- orthorhombic bismuth orthovanadate (010), film 11.9 angstroms in thickness: DFT (PBEsol) specific surface energy 0.33 J/m2
- Zn3S2Se (I-4m2), In substituting for Zn (next to 4 S), 1 in 15: DFT (PBEsol) M_tot per cell 0.926 μ_B, max. atomic spin moment ms 0.205 μ_B
- HfZr3Sb2P2 (P3m1): HSEsol calculated bandgap 0.00 eV
- TiV3Pd8 (C2/m): HSE06 hybrid DFT calculated bandgap 0.00 eV
- Ca3Zn2Ga9 (C2/m), substitutional Zr on the Ca site (ZrCa) (12-fold site), substitution level 1/6: r²SCAN+SOC electronic density of states near the Fermi level (within about 0.4 eV) 0.298 states/eV per atom
- Mg2CdHgTeSe3 (P1): HSE06 hybrid DFT (remark: doubtful: it includes the strain energy of another functional's geometry) mixing energy relative to Mg2CdHgTe4 and Mg2CdHgSe4 in the I-4 structure 8.163 meV atom⁻¹
- InAl3P3As (Pm): r2SCAN meta-GGA vt (polycrystal) 3.615 km/s, Debye temperature derived from elastic moduli 425.6 K
- BaMgAu (P-6m2): r2SCAN meta-GGA cell length a 4.768 angstrom, lattice parameter c 4.804 angstrom